| Compound | Symmetry | System | Theory | Electron affinity (EA) [eV] |
|---|---|---|---|---|
| As2Ga3P | Pmn2_1, #31 | (1 0 0)-oriented surface, 4.0 Å thick film | PBEsol+D3(BJ) | 3.6 |